Within LAK on r²SCAN geometries, an O atom (bonded to 2 In and 2 Zn; 3.35 Å from the defect) at an O vacancy (charge +2; the missing O was bonded to 3 In and 1 Zn; nearest metals In at 2.0 Å, Zn at 2.4 Å, In at 2.5 Å, In at 2.6 Å and Zn at 3.2 Å) in a-InZnO (In:Zn = 2:1) (remark: such values missed their lab check; a learned potential made the glass) is found to have a C_Q(¹⁷O) of 2.36 MHz.
An O atom (bonded to 2 In and 2 Zn; 2.94 Å from the defect) at an O vacancy with one H 2.4 Å away (charge -1; as H on metal; the missing O was bonded to 3 In and 1 Ga; the metals nearest to the vacant site are Ga at 1.4 Å, In at 1.9 Å, In at 2.1 Å, In at 2.5 Å and Ga at 3.4 Å) in glassy InGaZnO4 was studied in LAK on r²SCAN geometries (remark: such values missed their lab check; a learned potential made the glass; it may ionize in a larger cell; metals trap two of the electrons, and in HSE06 such forms are almost never as stable as charge +1), where its C_Q(¹⁷O) equals 3.48 MHz.